DFT results

1. Ir(111)-(2×2) with 0.25 ML of O in fcc sites, surface Ir atom (bonded to 9 Ir, and to Cl of the adsorbate; 1.2 Å below the adsorbate-free surface's top heavy atom; one of 2 alike) beside intact adsorbed TaCl5, adsorption density 0.98 nm⁻²: r2SCAN on r2SCAN+rVV10 geometries (remark: at best metastable, as a reacted form is lower; a bond of the surface opens) ground-state Bader charge of Ir 0.11 e, QTAIM charge of Ir in the presence of the core hole, including the hole's charge -0.06 e, range of initial-state Ir 4f7/2 core-level shifts among like atoms (max − min) 0.23 eV